Simulation summary

## SiF4 adsorbed on fluorinated anatase TiO2(101), with 5.2 terminal F and 5.2 bridging F per nm², coverage 0.86 per nm², intact
r2SCAN+rVV10 results
shortest nonbonded distance from adsorbate F to surface Ti: 3.54 Å
largest change in Si-F bond length on adsorption: 0.006 Å